DFT results

Formula	Symmetry	Case	Theory	Remark	Result
aqueous cleavage of the Ge-H bond of GeH(GeH3)2-H (a cluster model of germanium) by water (helped by ethylenediamine)	-	plus 3 explicit H2O, etchant conc. 1 M, proceeding associatively	ωB97M-V/SMD//B3LYP-D4	this method missed its lab check	reactant complex (RC) electronic energy relative to infinitely separated reactants -27.5 kJ mol⁻¹; electronic energy of TS1 (Ge–O bond formation) relative to the isolated reactants 75.9 kJ mol⁻¹; electronic energy of INT1 (adduct) relative to the isolated reactants 71.5 kJ mol⁻¹; electronic energy of the bond-cleaved second intermediate (new substituent at the center) measured from the reactants at infinite separation 81.2 kJ mol⁻¹; TS3 electronic energy (H transfer, vs. free reactants) 86.5 kJ mol⁻¹; product complex (PC) electronic energy relative to infinitely separated reactants -6.6 kJ mol⁻¹
O2* dissociation to 2 O* on PF3/Ir(111) at a coverage of 2.9 PF3/nm²	-	lateral cell area: 1.03 nm²	rev-vdW-DF2	-	O–O separation in the transition state of the bond undergoing scission 1.70 Å; ν‡ (magnitude of the imaginary frequency, fixed slab) 383 cm-1; net atomic Bader charges summed over the adsorbate in the transition state -0.88 e; ZPVE correction to the forward barrier height -0.03 eV
aqueous oxidation of the Ge-Si bond of Ge(SiH3)(OH)2-SiH3 (a cluster model of SiGe) by peracetic acid with HF	-	microsolvated by 3 additional waters, 1 M etchant with its components preassociated, oxidation via a stepwise route	r2SCAN-D4/SMD//B3LYP-D4	this method missed its lab check; ωB97M-V's barriers for Ge and SiGe are far above those from measured etch rates	largest free energy barrier at 25 °C measured from the reactants or any preceding minimum 73.9 kJ mol⁻¹; base-10 logarithm of the per-bond Eyring rate in s⁻¹ at 25 °C and a pre-associated etchant concentration of 1 mol L⁻¹ -0.2
one Cu atom on free-standing monolayer 1T-HfSe2 with two Se vacancies, one in each face and as close as they can be	-	at the transition state for passing through	r2SCAN+rVV10	the spin state depends on the k-mesh	site-projected moment of Cu (Hirshfeld scheme) 0.01 Bohr magnetons; total magnetic moment 1 Bohr magnetons
intermediate in the aqueous oxidation of the Ge-Si bond of GeH(GeH3)2-SiH3 (a cluster model of SiGe) by H2O2	-	3 further explicit waters, etchant at 1 mol/L, multistep oxidation; at this point: with the bond whole	B3LYP-D4/C-PCM	-	distance between the central Ge and the leaving Si 2.415 Å
bare copper (100) facet	-	etch step CH3Cl(g) → CH3 (on 2 Cu) + Cl (on 4 Cu) (CH3Cl breaking its C-Cl bond), A = 1.01 nm² per surface cell	rev-vdW-DF2//r2SCAN+rVV10	not checked against measurements	reactant adsorption energy before reaction (negative means binding) -0.36 eV; energy of reaction, separated reactants to product -1.36 eV
isolated slab with 3 metal-atom layers built from bulk P42/nmc ZrO2 in the (112) orientation	-	hkl relative to a 3.6 Å × 3.6 Å × 5.2 Å cell, unpassivated, symmetry enforced	r2SCAN+rVV10	not checked against measurements; keeps its phase only while its symmetry is held	average bond length d_avg of surface O coordinated to 2 metal atoms 2.02 Å; average Bader charge on surface O atoms bonded to 2 cations -1.28 e
gas-phase reaction Sb(iPr)3 → Sb(iPr)2 + iPr	-	-	PBE0-D3(BJ)	-	bond dissociation enthalpy at 298 K 208.3 kJ mol⁻¹; entropy of reaction at 298 K and 1 bar 203 J/(mol K)
4H-SiC	-	lithium atom occupying a carbon lattice site, 4H polytype, C k site, charge state +3, off-site Li resembling an interstitial-vacancy pair, free-carrier scattering neglected, defect concentration 1×10²⁰ cm⁻³, directionally averaged	HSE06 (partly with r2SCAN force constants) + T-matrix and Boltzmann transport	the same calculation in r2SCAN missed its lab check on dopants that give free carriers; the defect's scattering is probably a little low; from a small supercell, whose images affect the defect strongly	lattice thermal conductivity at 300 K with defect scattering from force-constant changes only 173 W m-1 K-1
tungsten film strained to the in-plane lattice constant of bare MgO(100)	-	-	r2SCAN+rVV10	-	film strain from lattice mismatch, own BCC (100) reference (+ = tensile, − = compressive) -6.2 %
interstitial H in amorphous In-Ga-Zn oxide (In:Ga:Zn = 3:1:1)	-	168-atom sample no. 8	r2SCAN	a learned potential made the glass; the activation energy is too high, to judge by measurements	E_m (long-range, from the deepest site), q = +1 1.51 eV
amorphous In-Ga-Zn oxide (In:Ga:Zn = 10:1:1)	-	O atom (bonded to 2 In and 1 Zn; to 3 In and 1 Zn without the defect; 3.00 Å from the defect) at an O vacancy holding one H (charge +1; as H on metal; the missing O was bonded to 3 In; nearest metals In at 2.1 Å, In at 2.3 Å, In at 2.4 Å, In at 2.9 Å and Zn at 3.2 Å)	r2SCAN	such values missed their lab check; a learned potential made the glass	C_Q (e²qQ/h) of ¹⁷O 4.30 MHz; electric-field-gradient (EFG) asymmetry η 0.14
an O vacancy in amorphous InGaZnO4 (cooled at 3 K/ps)	-	-	r2SCAN	a learned potential made the glass; not checked against measurements; the RPA puts such levels lower in energy; some of its traps are shallow in r2SCAN, and may ionise in a larger cell	σ[ε(+2/0)] over samples, each charge at its lowest-energy site 0.18 eV
zinc blende AlN with In on 25% of the cation sites	-	stress-free, one quasi-random Al36In12N48 cell	r2SCAN	not checked against measurements	total energy relative to the wurtzite structure -63.1 meV per formula unit
TiN	Fm-3m	O bound to the Ti vacancy, O coordination: 3 Ti + 4 N, incl. E_f of the Ti vacancy, μ_O from O2(g), μ_Ti from elemental Ti	r2SCAN	not checked against measurements	solution energy E_sol excluding zero-point energy 4.24 eV; E_sol (with ZPE) 4.30 eV
gas-phase reaction VBr4 + H2O → VBr3(OH) + HBr	-	-	transition-state theory on PBE0-D3(BJ)	not checked against measurements; the barrier from the reactants' complex may be much higher	log10 of the pseudo-first-order rate coefficient (s⁻¹) at 200 °C under 100 Pa of the co-reactant -1.3; log10 of the pseudo-first-order rate coefficient (s⁻¹) at 300 °C under 100 Pa of the co-reactant -0.5; log10 of the pseudo-first-order rate coefficient (s⁻¹) at 400 °C under 100 Pa of the co-reactant 0.0
self-trapped holes (a peroxide at charge +2) in amorphous In-Ga-Zn oxide (In:Ga:Zn = 5:1:6)	-	mean over sites at the top of the valence band, Fermi level at the conduction band minimum, against the perfect film	HISS	a learned potential made the glass; not checked against measurements, and a related check on crystals missed	energy required to form the defect in charge state +2 3.66 eV
rock-salt TaC	-	-	HSE06	not checked against measurements	resistivity–mean free path product, constant-λ approximation 7.00 ×10⁻¹⁶ Ω m²
the gas-phase ion-pair formation e⁻ + SiH3(OMe) → SiH3⁻ + OCH3⁺ (rearranged) + e⁻	-	-	CCSD(T)//ωB97X-D3(BJ)	not checked against measurements	thermodynamic energy threshold E_thr at 0 K 10.50 eV
Nb	Im-3m	DFT-r2SCAN optimised crystal structure	r2SCAN + Boltzmann transport with a constant mean free path	this method missed its lab check	single-band carrier concentration at 295 K from the absolute value of the mean R_H 6.58 ×10²² cm⁻³; Hall mobility per nanometre of carrier mean free path (T = 295 K) 2.39 cm²/Vs
amorphous HfO2 with 6.7 OH per nm²	-	reaction SiPh(OMe)3 → SiPh(OMe)2* + OMe* (SiPh(OMe)3 = trimethoxy(phenyl)silane), 1.19 nm² cell	rev-vdW-DF2//r2SCAN+rVV10	r2SCAN+rVV10 missed its lab check on barriers; a lower path may exist; a proton moves first, over the path's highest saddle; includes a surface proton's move; one patch of a glass that a learned potential made; other bonds change too	barrier height measured from the adsorbed state 0.04 eV
near-interface V_O, amorphous HfO2 on 1L WSe2	-	5.0 Å deep in amorphous HfO2 from interface 2, site coordinated to 3 Hf, E_F = 0 measured from the VBM of 1L WSe2, molecular O2 reference	HISS	one site in one model; the defect moves or rebonds away from this site; a lower structure may be missing; not checked against measurements	formation energy of the +2 charge state 2.78 eV
reaction RuOF4(g) + 1/3 (CH3)3CNH2(g) → Ru(s) + 2/3 CF2O(g) + 1/3 HCN(g) + 1/3 CO(g) + 1/3 H2(g) + 8/3 HF(g)	-	-	optB88-vdW//rev-vdW-DF2	this method missed its lab check, putting depositions too far uphill	E_elec(products) − E_elec(reactants) -1.54 eV; ΔG_rxn (200 °C, each gas at 1 bar) -3.74 eV; ΔG_rxn (300 °C, each gas at 1 bar) -4.15 eV; ΔG_rxn (400 °C, each gas at 1 bar) -4.57 eV
amorphous In-Zn oxide (In:Zn = 1:3)	-	Zn atom (neighbours O at 2.08, 2.09, 2.12, 2.12 and 2.18 Å; H at 1.89 Å; nearest metal Zn at 2.82 Å; 1.89 Å from the defect) at interstitial H (charge 0; as H on metal; nearest metals Zn at 1.9 Å, Zn at 2.2 Å, Zn at 2.7 Å, Zn at 2.7 Å and Zn at 2.9 Å)	r2SCAN	a learned potential made the glass; this form is never the stable one in HSE06	s-projected atomic spin population (PAW sphere) -0.006 electrons; p component of the local spin magnetization in the PAW sphere 0.003 electrons; n_d↑ − n_d↓ in the atom's PAW sphere 0.034 electrons